Computed values

| compound | space group | case | functional | remark | substitution energy E_sub [eV] |
|---|---|---|---|---|---|
| tetragonal MnTa3 | P4/mmm | Zr-for-Ta substitution (Zr_Ta) (13-fold site), 1 in 24 | r2SCAN | - | 0.5 |
| tetragonal AgY5 | P4/mmm | Ta-for-Y substitution (Ta_Y) (site 1 of 3), 1 in 20 | r²SCAN+SOC | doubtful | 1.3 |
| InGa3PSb3 | P1 | As substituting for Sb (next to 3 Ga and 1 In), 1 in 12 | r²SCAN+D3(BJ)-ATM | doubtful: it includes the strain energy of another functional's geometry | -0.5 |
| Fe3O4 | I41/amd | Si substituting for Fe (4-fold site), 1 in 12 | PBEsol | doubtful: two programs disagree under PBEsol | -1.5 |